DFT results

Cu substituting for Si at the Σ5 (210)[001] symmetric tilt grain boundary in fluorite NiSi2, one solute atom per 1.30 nm² | RPBE (remark: not checked against measurements) | min E_seg vs. substitutional solute in bulk NiSi2 (E_seg < 0: segregation favored): -0.04 eV